compound; space group; case; functional; force from third-order IFCs as % of that from second-order IFCs at classical thermal displacements; % of heat-carrying phonon scattering from 4ph processes; wave-like tunneling share of κL in percent
monoclinic NaPr₂OsO₆; P2₁/c; at 300 kelvin; r2SCAN; 16; 6; 8